First-principles data

[transition-state theory on r2SCAN+rVV10] a-Al2O3 slab with 7.2 surface OH per nm², reaction O-H* + benzaldehyde → O-(benzaldehyde·H)*, 1.11 nm² surface unit cell, gas-phase pressure of 10 Pa (remark: this method missed its lab check on sticking probabilities; a higher saddle may lie on the way; no saddle was found; one patch of a glass that a learned potential made; other bonds change too; the path is probably at a poor site; the product can fall back, so it assumes a further step that takes 1 s; the slab has a lower form): log10 of the net rate per site in s⁻¹, ignoring competing reactions (150 °C) = -5.7, log10 of the net rate per site in s⁻¹, ignoring competing reactions (250 °C) = -7.5, log10 of the net rate per site in s⁻¹, ignoring competing reactions (350 °C) = -8.8, log10 of the net rate per site in s⁻¹, ignoring competing reactions (450 °C) = -9.7